First-principles data

Within learned potential, on a structure that it relaxed and DFT didn't, the (001) surface plane of Co2AlGe (Pmma, orthorhombic) (slab: large) is found to have an E_ads of COOH (MLIP energy and geometry, no DFT relaxation) of -0.32 eV, an E_ads of HCOO (MLIP energy and geometry, no DFT relaxation) of -0.98 eV and an E_ads(COOH) − E_ads(HCOO) (MLIP energies, MLIP-relaxed geometry, no DFT relaxation) of 0.66 eV.
The (001) surface plane of Re5GeB2 (I4/mcm, tetragonal) (slab: large) was studied in learned potential, on a structure that it relaxed and DFT didn't, where its E_ads of COOH (MLIP energy and geometry, no DFT relaxation) equals -1.37 eV, its E_ads of HCOO (MLIP energy and geometry, no DFT relaxation) equals -1.77 eV and its E_ads(COOH) − E_ads(HCOO) (MLIP energies, MLIP-relaxed geometry, no DFT relaxation) equals 0.40 eV.
Within learned potential, on a structure that it relaxed and DFT didn't, the (0001) surface plane of Co2AlGe2 (P-3m1, trigonal) (slab: large) is found to have an E_ads of COOH (MLIP energy and geometry, no DFT relaxation) of -0.23 eV, an E_ads of HCOO (MLIP energy and geometry, no DFT relaxation) of -0.33 eV and an E_ads(COOH) − E_ads(HCOO) (MLIP energies, MLIP-relaxed geometry, no DFT relaxation) of 0.10 eV.